DFT results

In experiments on Co2O3 (phase not stated), the band gap is 1.8 eV (approximate value). With r2SCAN + spin-orbit coupling, we obtain for dicobalt trioxide (space group No. 60) an E_g (r2SCAN+SOC) of 1.21 eV.
With r2SCAN+rVV10, we obtain for C18H20Li2O12 (space group No. 2) a compression modulus of 17 GPa.
With r2SCAN+rVV10 shifted to the HSE06 gap, we obtain for Fr2RbInI6 (space group No. 225) a n(0) of 1.89, a high-frequency dielectric constant ε_∞ of 3.59, an index of refraction n for 589 nm light of 1.97, an energy at which direct absorption first reaches 1 per micrometre of 2.85 eV, a calculated absorption edge offset above E_g of 0.41 eV and an energy at which direct absorption first reaches 10 per micrometre of 3.47 eV.
Calculations on LaY2Ag (space group No. 99) with r2SCAN yield a Fermi-level density of states of 0.90 per eV per atom.
With r2SCAN, we obtain for Ti2Rh3Pd3 (space group No. 47) a real part of the dielectric function at 633 nm of 5.1 and an imaginary permittivity ε″ at 633 nm of 44.
Calculations on cerium gallate (space group No. 62) with r2SCAN+U yield a m_h* (∥ c) of 15 mₑ, a m_h* along b of 19 mₑ and a hole effective mass along [100] of 25 mₑ.
With r2SCAN+rVV10, we obtain for C20H22O6 (space group C2) an elastic tensor component C11 of 20.6 GPa, an elastic tensor component C12 of 12.7 GPa, an elastic tensor component C13 of 14.0 GPa, an elastic tensor component C22 of 23.2 GPa, an elastic tensor component C23 of 11.9 GPa and an elastic tensor component C33 of 16.8 GPa.
With r2SCAN, we obtain for Ba2As3O6Br (space group P21/m) a splitting of the top two valence bands of 0.06 eV.
With HSE06, we obtain for Hg2Ni2SF6 (space group Fd-3m) a calculated energy band gap of 3.16 eV.
Calculations on La2Cu4Al3Sn (space group No. 115) with r2SCAN yield a number of 3p electrons per aluminum atom in filled states of 2.5, a centroid of the occupied Al 3p PDOS (E_F = 0) of -2.44 eV, a number of 5s electrons per tin atom in filled states of 1.3, a centroid of the occupied Sn 5s PDOS (E_F = 0) of -7.77 eV, a number of 5p electrons per tin atom in filled states of 3.0 and a centroid of the occupied Sn 5p PDOS (E_F = 0) of -3.17 eV.
Calculations on Eu3SbO7 (space group No. 63) with r2SCAN shifted to the HSE06 gap yield an energy at which direct absorption first reaches 1 per micrometre of 3.03 eV, a calculated absorption edge offset above E_g of 0.20 eV, an energy at which direct absorption first reaches 10 per micrometre of 3.19 eV, a direct absorption coefficient at 589 nm of 0.00 per μm and a limiting efficiency of a 0.5-micrometre-thick solar cell based on the direct absorption spectrum of 4.4 %.
Calculations on C14H8Ag2N8 (space group No. 2) with r2SCAN+rVV10 yield a number of 4d electrons per silver atom in filled states of 9.8, a barycentre of the filled part of the Ag 4d band referenced to the valence band edge E_v of -2.01 eV, a number of 2p electrons per carbon atom in filled states of 2.5, a barycentre of the filled part of the C 2p band referenced to the valence band edge E_v of -5.19 eV, a number of 2p electrons per nitrogen atom in filled states of 3.6 and a barycentre of the filled part of the N 2p band referenced to the valence band edge E_v of -4.03 eV.
Calculations on InGeTaO6 (space group No. 163) with r2SCAN yield an E_hull of 75 meV per atom, an atomization energy per atom of 5.76 eV per atom, a ρ_calc of 7.55 g/cm^3 and a ΔH_f (incl. SOC) of -2.283 eV per atom.
Calculations on YNi5Ge2 (space group No. 71) with r2SCAN yield an average volume per atom of 13.8 Å³ per atom.
Calculations on MgRh2Cu (space group C2/m) with r2SCAN yield a colour parameter L* of 84, a CIE 1976 a* coordinate of -1, a CIELAB yellow-blue coordinate b* of 5 and a chroma C* of 5.
Calculations on KYTeSe (space group R3m) with r2SCAN + spin-orbit coupling yield a spin splitting ΔE_VB of 0.00 meV and a spin splitting of the conduction band of 0.00 meV.